* β-ZrF4(100) with one added ZrF4 unit, added Zr atom (originally bonded to 6 F) carrying 3 OiPr (the surface has 3 F fewer), 1.54 nm² cell: r2SCAN+rVV10 Bader charge on Zr 2.69 e, total ligand charge from Bader analysis -1.71 e, outward atomic displacement of Zr 0.04 Å, minimum Zr-surface bond length 2.13 Å, remaining surface coordination of the Zr atom, ligands excluded 3
* fluorinated monoclinic ZrO2(-111) surface at a F coverage of 18.0 nm⁻², top Zr atom (originally bonded to 6 F; already out on the surface, 6.4 Å from its lattice site) carrying 1 Me2amd (the surface has 1 F fewer; Me2amd = N,N'-dimethylacetamidinate), 1.33 nm² supercell with the surface rebuilt: r2SCAN+rVV10 (remark: includes a rearrangement of the surface; the surface has many rebuilt forms, and lower ones may exist; the surface is metastable, as it has a lower form) Bader charge on Zr 2.71 e, total ligand charge from Bader analysis -0.40 e, outward atomic displacement of Zr -0.45 Å, minimum Zr-surface bond length 2.13 Å, remaining surface coordination of the Zr atom, ligands excluded 3